Computed values

PBEsol run on cubic Ir2CuGa in Fm-3m finished: single-crystal elastic constant C44 = 142.2 GPa, Poisson's ratio from the Hill-averaged bulk and shear moduli = 0.333, longitudinal wave velocity of the polycrystalline aggregate = 4.883 km/s, transverse elastic wave velocity in the polycrystal = 2.442 km/s, Debye temperature (elastic) = 345.1 K
rVV10 run on trigonal Bi4S4ICl3 in P3m1 finished: single-crystal elastic constant C44 = 8.47 GPa, highest Γ-point phonon frequency of the simulation cell = 247.9 cm-1, mixing energy relative to BiSCl and BiSI in the P3m1 structure = 6.225 meV atom⁻¹, Poisson's ratio from the Hill-averaged bulk and shear moduli = 0.284
PBEsol run on tetragonal Hf3MoRu2 in P4/mmm finished: single-crystal elastic constant C44 = 80.75 GPa, direction-averaged Drude plasma frequency = 5.405 eV, basal-plane Drude plasma energy ħω_p = 5.801 eV, c-axis Drude plasma frequency = 4.510 eV, product of resistivity and electron mean free path, averaged over directions = 9.880 10⁻¹⁶ Ω m², (ρλ)_ab = 8.328 10⁻¹⁶ Ω m²
PET-OMAD-S (machine-learned potential) run on tetragonal CsMgSb in P4/nmm finished: single-crystal elastic constant C44 = 7.92 GPa, Poisson's ratio from the Hill-averaged bulk and shear moduli = 0.247, longitudinal wave velocity of the polycrystalline aggregate = 2.816 km/s, transverse elastic wave velocity in the polycrystal = 1.632 km/s, Debye temperature (elastic) = 164.6 K
PET-OMAD-S (machine-learned potential) run on trigonal BaMgPd2In2 in P-3m1 finished: single-crystal elastic constant C44 = 20.28 GPa, Poisson's ratio from the Hill-averaged bulk and shear moduli = 0.343, longitudinal wave velocity of the polycrystalline aggregate = 3.332 km/s, transverse elastic wave velocity in the polycrystal = 1.630 km/s, Debye temperature (elastic) = 188.7 K
MACE-MPA-0 (machine-learned potential) run on Ru3Ir2Ag in P3m1 finished: single-crystal elastic constant C44 = 84.25 GPa, Poisson's ratio from the Hill-averaged bulk and shear moduli = 0.290, longitudinal wave velocity of the polycrystalline aggregate = 5.361 km/s, transverse elastic wave velocity in the polycrystal = 2.916 km/s, Debye temperature (elastic) = 396.2 K
PBEsol run on KAg3ZrSe4 in P-43m finished: single-crystal elastic constant C44 = 0.49 GPa, Poisson's ratio from the Hill-averaged bulk and shear moduli = 0.453
PET-OMat-S (machine-learned potential) run on trigonal Ta2NbW3C3 in P3m1 finished: single-crystal elastic constant C44 = 108.7 GPa, Poisson's ratio from the Hill-averaged bulk and shear moduli = 0.295, longitudinal wave velocity of the polycrystalline aggregate = 5.448 km/s, transverse elastic wave velocity in the polycrystal = 2.935 km/s, Debye temperature (elastic) = 411.4 K